First-principles data

Crystal	System	Functional	Result
perovskite-type BGdRh3	uniaxially strained by -2.4% along [001]	DFT (PBEsol)	DOS near EF (about ±0.2 eV) 0.680 states/eV per atom; DOS spin polarization near EF 0.16 %; maximum site-projected spin moment 6.805 μ_B; E(ε) − E(0) 8.649 meV atom⁻¹; uniaxial stress (tension positive) -8.082 GPa
Bi2SbAsSe3Te3	sheet, +2% biaxial strain in its plane	DFT (PBEsol)	E(ε) − E(0) 5.780 meV atom⁻¹; mean in-plane 2D stress (positive = tensile) 1.513 N/m